Computed values

LiSiF5 (space group P-1) was studied in r2SCAN+rVV10, where its energy of formation equals -3.38 eV per atom.

Rh6CdSi3As (space group P-6m2) was studied in r2SCAN meta-GGA, where its energy of formation equals -0.67 eV per atom.

Within HSE06 hybrid DFT, α-dimagnesium tricarbide is found to have an energy of formation of 0.16 eV per atom. In experiments on Mg2C3 (Pnnm), the formation enthalpy is 79.5 kJ/mol (298 K).

Ga4SiO8 (space group C2/m) was studied in HSE06 hybrid DFT, where its energy of formation equals -2.12 eV per atom.

Within HSEsol, La8Ti8Sb7PO48 (space group P312) is found to have an energy of formation of -2.81 eV per atom.

Within r2SCAN+rVV10, NaInSn2 (space group P2_12_12_1) is found to have an energy of formation of -0.21 eV per atom.

Within r2SCAN meta-GGA, HfMoTc (space group Imma) is found to have an energy of formation of -0.28 eV per atom.

Within r2SCAN+rVV10, Ag2CuSbSe4 (space group I-4) is found to have an energy of formation of -0.15 eV per atom.

Y5CuPb3 (space group P6_3/mcm) was studied in r2SCAN+rVV10, where its energy of formation equals -0.66 eV per atom.

Within r2SCAN+U, SnV3O9 (space group Cc) is found to have an energy of formation of -2.22 eV per atom.

SrAg2SiS4 (space group I222) was studied in r2SCAN meta-GGA, where its energy of formation equals -1.02 eV per atom.

Within r2SCAN meta-GGA, Sc2GeSe (space group I4_1/amd) is found to have an energy of formation of -1.43 eV per atom.

Within r2SCAN meta-GGA, Ce2NiGa10 (space group I4/mmm) is found to have an energy of formation of -0.51 eV per atom.

Na2LiCl3 (space group P-3m1) was studied in r2SCAN meta-GGA, where its energy of formation equals -2.08 eV per atom.

Zr2CoP (space group P21/m) was studied in DFT (PBEsol), where its energy of formation equals -1.03 eV per atom.

MgZrBi (space group P4/nmm) was studied in r2SCAN meta-GGA, where its energy of formation equals -0.44 eV per atom.